rhombohedral PbTaNbV<sub>2</sub>O<sub>11</sub> in R3m, rhombohedral was studied in HSE06 hybrid DFT (remark: doubtful: the cell and its end members may not have kept one structure), where its excess enthalpy over a mechanical mixture of R-3m PbTa<sub>2</sub>V<sub>2</sub>O<sub>11</sub> and R-3m PbNb<sub>2</sub>V<sub>2</sub>O<sub>11</sub> equals -3.731 meV atom⁻¹.